First-principles data

According to PBEsol on HSE06 geometries, a Si atom occupying a Zr lattice site adjacent to a Si atom occupying a Zr lattice site in m-zirconium oxide (charge -1, spin 1/2, about C1 symmetry, nucleus: Zr with 7 O at 2.07 to 2.26 Å, 3.37 Å from the atom with the most spin) (remark: not checked against measurements; this charge is never the stable one) has an e²qQ/h (⁹¹Zr) of -18.1 MHz.